First-principles data

r²SCAN-D4//ωB97X-D3(BJ) gives gaseous SnH2Ph (name: dihydrido(phenyl)tin) (remark: not checked against measurements) a vertical IP of 7.47 eV, an adiabatic ionisation potential (AIP) of 6.81 eV, a VEA of 1.36 eV, an adiabatic EA of 1.95 eV and a vertical detachment energy (VDE) of the anion of 2.40 eV. B2GP-PLYP-D3(BJ)//ωB97X-D3(BJ) gives gaseous Al(C5Me5) (name: (pentamethylcyclopentadienyl)aluminium) (remark: not checked against measurements) a vertical IP of 7.31 eV and an adiabatic ionisation potential (AIP) of 7.00 eV. PBE0-D3(BJ)//ωB97X-D3(BJ) gives gaseous InEt2(hmds) (name: (bis(trimethylsilyl)amido)diethylindium (INCA-1)) (remark: not checked against measurements) a vertical IP of 7.54 eV, an adiabatic ionisation potential (AIP) of 7.19 eV, an adiabatic EA of 0.65 eV and a vertical detachment energy (VDE) of the anion of 1.61 eV. r²SCAN-D4//ωB97X-D3(BJ) gives gaseous CClBrI2 (name: bromochlorodiiodomethane) (remark: this method's mean absolute error is over its lab check's limit) a vertical IP of 8.90 eV. r²SCAN-D4//ωB97X-D3(BJ) gives gaseous GeI (name: iodogermylidyne radical) (remark: not checked against measurements) a vertical IP of 7.34 eV, an adiabatic ionisation potential (AIP) of 7.30 eV and an adiabatic EA of 1.59 eV. r²SCAN-D4//ωB97X-D3(BJ) gives gaseous GeMe3(OAc) (name: (acetato)trimethylgermane) (remark: not checked against measurements) a vertical IP of 9.33 eV and an adiabatic ionisation potential (AIP) of 8.55 eV. CCSD(T)//ωB97X-D3(BJ) gives gaseous GeCl(OH)2 (name: chlorodihydroxogermanium) (remark: not checked against measurements) a vertical IP of 9.17 eV, an adiabatic ionisation potential (AIP) of 7.92 eV, a VEA of 2.12 eV, an adiabatic EA of 3.09 eV and a vertical detachment energy (VDE) of the anion of 4.07 eV. CCSD(T)//ωB97X-D3(BJ) predicts that gaseous HfHF (name: fluorohydridohafnium) (remark: not checked against measurements) has a vertical IP of 7.47 eV, an adiabatic ionisation potential (AIP) of 7.25 eV, a VEA of 0.67 eV, an adiabatic EA of 0.73 eV and a vertical detachment energy (VDE) of the anion of 0.85 eV. B2GP-PLYP-D3(BJ)//ωB97X-D3(BJ) gives gaseous Ta(OMe) (name: methoxotantalum) (remark: not checked against measurements; spin-contaminated) a vertical IP of 6.52 eV, a VEA of 0.27 eV, an adiabatic EA of 0.26 eV and a vertical detachment energy (VDE) of the anion of 0.37 eV. ωB97M-V//ωB97X-D3(BJ) predicts that gaseous GeCl2 (name: germanium dichloride) has a vertical IP of 10.46 eV. PBE0-D3(BJ)//ωB97X-D3(BJ) predicts that gaseous NbOCl2 (name: dichlorooxoniobium) (remark: not checked against measurements) has a vertical IP of 9.05 eV, an adiabatic ionisation potential (AIP) of 8.63 eV and a VEA of 1.79 eV. r²SCAN-D4//ωB97X-D3(BJ) predicts that gaseous AlMe(OiPr) (name: isopropoxo(methyl)aluminium) (remark: not checked against measurements) has a vertical IP of 7.27 eV, an adiabatic ionisation potential (AIP) of 6.39 eV, a VEA of 0.67 eV, an adiabatic EA of 0.98 eV and a vertical detachment energy (VDE) of the anion of 1.23 eV.